First-principles data

H interstitial defect in the vicinity of the nitrided SiO2/4H-SiC{0001} polar-face interface, 4.9 Å into the 4H-SiC from interface 1, the Si face, (0001), of 4H-SiC against nitrided SiO2, bonded to 1 C + 1 Si at charge +1, bonded to 4 Si at charge -1
functional: DFT-HSE06
remark: one site in one model; a metastable level; its depth differs with its charge; this method missed its lab check; includes rebonding
vertical transition level for charge 0 to -1 above the VBM of 4H-SiC: 1.97 eV
ionic relaxation energy in charge state -1 after a vertical transition from charge state 0: 0.76 eV
vertical transition level for charge -1 to 0 above the VBM of 4H-SiC: 0.54 eV
ionic relaxation energy in charge state 0 after a vertical transition from charge state -1: 0.67 eV
mass-weighted distortion ΔQ (0/-1): 3.5 amu^½ Å